DFT results

formula, symmetry, experiment, theory, lowest zone-centre optic mode frequency (negative when imaginary) [1/cm], ε∞ (isotropic average), orientationally averaged refractive index in the long-wavelength limit, birefringence Δn (ne − no)
rhombohedral lead zirconate, R3m, "PbZrO3 (Pbam): electronic permittivity = 4.8, refractive index = 2.18 (at 589 nm, middle principal value)", r²SCAN, 90.00, 5.390, 2.322, -0.054